unsupported 6-cation-layer Hf0.5Zr0.5O2 (100) slab cleaved from the monoclinic P21/c phase, alternating Hf and Zr planes, 2 H2O adsorbed per 27 Å² cell on each surface by r2SCAN+rVV10 (remark: not checked against measurements) -> average nearest-neighbour bond length in cation plane 1 counted inwards from the surface (mean of upper and lower faces) 2.138 Å, average nearest-neighbour bond length in cation plane 2 counted inwards from the surface (mean of upper and lower faces) 2.133 Å, average nearest-neighbour bond length in cation plane 3 counted inwards from the surface (mean of upper and lower faces) 2.134 Å
nonpolar o-phase (Pbcn) HfO2 (100) film with 2 layers of metal ions and vacuum on both sides, indexed with a = 4.9 Å, b = 5.7 Å, c = 5.2 Å, no adsorbates by r2SCAN+rVV10 (remark: not checked against measurements; the film left that phase as it relaxed, and what it became depends on the search) -> average nearest-neighbour bond length in cation plane 1 counted inwards from the surface (mean of upper and lower faces) 2.037 Å
unsupported (112) nanosheet comprising 8 cationic layers of t-ZrO2 (P42/nmc), reference cell for hkl: 3.6 × 3.6 × 5.2 Å, adsorbate loading per face: 5 H2O per 37 Å² by r2SCAN+rVV10 (remark: not checked against measurements; it may have no barrier to the lower form; only metastable) -> average nearest-neighbour bond length in cation plane 1 counted inwards from the surface (mean of upper and lower faces) 2.148 Å, average nearest-neighbour bond length in cation plane 2 counted inwards from the surface (mean of upper and lower faces) 2.133 Å, average nearest-neighbour bond length in cation plane 3 counted inwards from the surface (mean of upper and lower faces) 2.138 Å, average nearest-neighbour bond length in cation plane 4 counted inwards from the surface (mean of upper and lower faces) 2.150 Å